DFT results

1. perovskite-type BaTiO3/BaSnO3 superlattice with (001) interfaces, 2:2 layering, zero stress, Amm2: r2SCAN+rVV10 (remark: not checked against measurements) O contribution to the valence band maximum 0.99, Sn character of the CBM 0.46, O character of the CBM 0.30, Ti character of the CBM 0.24
2. perovskite (SrZrO3)_8 cell with Zn occupying 1 and Nb occupying 2 of the Zr positions, stress-free P-1 cell, most stable atomic arrangement found: r2SCAN+rVV10 (remark: not checked against measurements) O contribution to the valence band maximum 0.72, Zn contribution to the valence band maximum 0.24, Nb character of the CBM 0.56, Zr character of the CBM 0.29, O character of the CBM 0.11
3. rock-salt MgO with 4 Al for Mg and 2 Mg vacancies per 16 formula units, stress-free C2/m cell, most stable atomic arrangement found: r2SCAN+rVV10 (remark: not checked against measurements) O contribution to the valence band maximum 0.97, O character of the CBM 0.52, Mg character of the CBM 0.27, Al character of the CBM 0.20